DFT results

Within DFT (r2SCAN), the (310) tetragonal ZrHf₂Ge₂ surface (P4/mbm) is found to have a surface formation energy of 1.98 J m⁻².

rhombohedral Al₈BC₅ (R-3m) was studied in r2SCAN+rVV10, where its net magnetization equals 0.00 μ_B/atom.

Within DFT (r2SCAN), the (101) monoclinic Cr₂Ta₂C₃ surface (C2/m) is found to have a surface formation energy of 2.03 J m⁻².

monoclinic Li₄O₃H₃Cl (P2₁/m) was studied in r2SCAN+rVV10, where its net magnetization equals 0.00 μ_B/atom.